Calculated properties

At the HSE06 ΔSCF on r2SCAN geometries level, the complex formed by a substitutional tellurium atom and interstitial nitrogen in silicon (charge +1, atom: Te with 4 Si at 2.56 to 2.99 Å, part of the defect) (remark: such values missed their lab check, which had only other elements; one k-point can split like atoms by about 0.3 eV) shows a Te 3d core-level shift with respect to Te_Si in the +2 charge state of -0.95 eV.